Simulation summary

## Ba₂O₆TiZr (Fm3̄m, #225)
r2SCAN results
mean Bader basin volume (Ba): 21.3 Å³
mean Bader basin volume (Zr): 9.9 Å³
mean Bader basin volume (Ti): 6.9 Å³
mean Bader basin volume (O): 13.0 Å³

## AuIK₃ (P2₁/m, #11)
r2SCAN+rVV10 results
mean Bader basin volume (K): 30.6 Å³
mean Bader basin volume (Au): 44.4 Å³
mean Bader basin volume (I): 67.1 Å³

## Co₂Pd₃ (R3̄m, #166)
r2SCAN results
mean Bader basin volume (Co): 11.5 Å³
mean Bader basin volume (Pd): 14.8 Å³

## As₃GeS₂Y₆ (C2/m, #12)
r2SCAN results
mean Bader basin volume (Y): 15.6 Å³
mean Bader basin volume (Ge): 33.9 Å³
mean Bader basin volume (As): 32.9 Å³
mean Bader basin volume (S): 29.2 Å³

## CrO₆PoSc (P3̄1c, #163)
r2SCAN results
mean Bader basin volume (Sc): 8.8 Å³
mean Bader basin volume (Cr): 7.0 Å³
mean Bader basin volume (Po): 12.8 Å³
mean Bader basin volume (O): 12.9 Å³

## Tl2PaU2Se6 (C2/m)
r2SCAN+rVV10 results
mean Bader basin volume (Tl): 32.5 Å³
mean Bader basin volume (Pa): 21.7 Å³
mean Bader basin volume (U): 22.4 Å³
mean Bader basin volume (Se): 35.6 Å³

## Mn₂Ni₃O₂₄P₆V (R3, #146)
r2SCAN+U results
mean Bader basin volume (Ni): 8.2 Å³
mean Bader basin volume (Mn): 9.9 Å³
mean Bader basin volume (V): 6.2 Å³
mean Bader basin volume (P): 2.9 Å³
mean Bader basin volume (O): 14.8 Å³

## SbCl5 (P63/mmc)
r2SCAN+rVV10 results
mean Bader basin volume (Sb): 14.3 Å³
mean Bader basin volume (Cl): 33.4 Å³

## CuInSb₂Se₅ (Cmc2₁, #36)
r2SCAN+rVV10 results
mean Bader basin volume (Cu): 14.2 Å³
mean Bader basin volume (In): 18.0 Å³
mean Bader basin volume (Sb): 24.3 Å³
mean Bader basin volume (Se): 28.6 Å³

## As₂BiLa₄Se (P2/m, #10)
r2SCAN+rVV10 results
mean Bader basin volume (La): 23.7 Å³
mean Bader basin volume (Bi): 43.5 Å³
mean Bader basin volume (As): 36.1 Å³
mean Bader basin volume (Se): 35.9 Å³

## LaBeTiN3 (P21/m)
r2SCAN results
mean Bader basin volume (La): 18.3 Å³
mean Bader basin volume (Be): 1.5 Å³
mean Bader basin volume (Ti): 7.5 Å³
mean Bader basin volume (N): 14.4 Å³

## Ca₂LaSi₂Zn₂ (R3̄m, #166)
r2SCAN+rVV10 results
mean Bader basin volume (Ca): 28.4 Å³
mean Bader basin volume (La): 23.0 Å³
mean Bader basin volume (Zn): 21.2 Å³
mean Bader basin volume (Si): 27.9 Å³